{"compound": "In2Ga2P2AsSb", "space_group": "C2, monoclinic", "system": "SL with (m, n) = (1, 1)", "method": "r2SCAN", "formation energy [eV per atom]": -0.34}
{"compound": "Zr4TaWAu2", "space_group": "Pmma", "system": "2 + 2 superlattice", "method": "SevenNet-l3i5 (machine-learned potential)", "VRH shear modulus G [GPa]": 22.18, "Hill-averaged Young's modulus [GPa]": 62.97, "isotropic Poisson ratio (VRH)": 0.419, "polycrystalline P-wave velocity [km s⁻¹]": 3.727, "transverse wave speed cT in a polycrystalline solid [km s⁻¹]": 1.390, "Debye characteristic temperature from elastic data [K]": 172.1}